First-principles data

According to r2SCAN+rVV10, La5AlTe4 (I4/m) has a wavelength of the reflectance dip of 440 nm and a R at the reflectance dip of 20 %.
According to r²SCAN, YbCo2Ge2 (I4/mmm) has a wavelength of the reflectance dip of 530 nm and a R at the reflectance dip of 36 %.
At the r²SCAN level, ordered SrCu2Ge1.5Si0.5 (No. 115) shows a wavelength of the reflectance dip of 440 nm and a R at the reflectance dip of 27 %.
At the r²SCAN level, Sc3Au2Hg3 (No. 189) shows a wavelength of the reflectance dip of 460 nm and a R at the reflectance dip of 42 %.
At the r²SCAN level, TiCu2Zn (No. 225) shows a wavelength of the reflectance dip of 460 nm and a R at the reflectance dip of 36 %.
At the r²SCAN level, Sc6Au5Zn (Cmmm) shows a wavelength of the reflectance dip of 480 nm and a R at the reflectance dip of 31 %.
According to r²SCAN, CaLa2YIr (No. 123) has a wavelength of the reflectance dip of 410 nm and a R at the reflectance dip of 41 %.
According to r²SCAN, V4Mo3Ir (No. 123) has a wavelength of the reflectance dip of 400 nm and a R at the reflectance dip of 57 %.
At the r²SCAN level, La2CuAu (No. 38) shows a wavelength of the reflectance dip of 410 nm and a R at the reflectance dip of 36 %.
According to r²SCAN, TiNbGe (No. 129) has a wavelength of the reflectance dip of 580 nm and a R at the reflectance dip of 50 %.
According to r²SCAN, Sc4Pt3Au (No. 166) has a wavelength of the reflectance dip of 440 nm and a R at the reflectance dip of 17 %.
At the r²SCAN level, YCuGa5 (No. 123) shows a wavelength of the reflectance dip of 620 nm and a R at the reflectance dip of 66 %.
At the r²SCAN level, ScZrIrPd (F-43m) shows a wavelength of the reflectance dip of 440 nm and a R at the reflectance dip of 30 %.
At the r²SCAN level, YZrNbN3 (No. 11) shows a wavelength of the reflectance dip of 490 nm and a R at the reflectance dip of 31 %.
At the r2SCAN+U+rVV10 level, CuMn3O8 (No. 166) shows a wavelength of the reflectance dip of 560 nm and a R at the reflectance dip of 22 %.
According to r²SCAN, YZr3Ir2 (No. 26) has a wavelength of the reflectance dip of 420 nm and a R at the reflectance dip of 43 %.